| Crystal | Space group | System | Method | Remark | Surface energy [J/m²] |
|---|---|---|---|---|---|
| Gd2CrNiSi4 | Pmmn, no. 59 | (110) facet | r2SCAN | - | 1.57 |
| Ti3W5Ru2 | P4/mmm, no. 123 | (110) facet | r2SCAN | - | 3.15 |
| SrCr4N4 | I4/m | (130) surface | r2SCAN | - | 1.37 |
| chalcopyrite ZnGeSb2 | I-42d, no. 122 | (001) facet | r²SCAN+D4 | may be polar | 0.74 |